Calculated properties

AlIn₃Sc₁₂ (space group P4/mmm)
functional: r²SCAN
mean Bader effective charge QB of In: -2.42 e
mean Bader effective charge QB of Al: -2.40 e

C10H14N2NiO6 (space group P21)
functional: r²SCAN+rVV10
magnetic moment per atom: 0.0 μ_B/atom